FePt2(0 0 1) in I4/mmm, d_slab = 17.0 Å / WC (remark: doubtful: it includes the strain energy of another functional's geometry) / surface energy 1.80 J/m²
YLuSb2O8 in C2 / PBEsol / electron effective mass 0.36 electron masses